Crystal	Case	Method	Remark	Activation energy (E_a) relative to the adsorbed reactant state [eV]	Reverse reaction barrier with respect to separately adsorbed products [eV]
the reaction HCOOH* → HCO* + OH* on Mo(110) precovered with 2.9 (CH3)3CN per nm²	1.75 nm² cell	r2SCAN+rVV10//rev-vdW-DF2	the same calculation in rev-vdW-DF2 missed its lab check on clean surfaces' barriers	0.36	1.85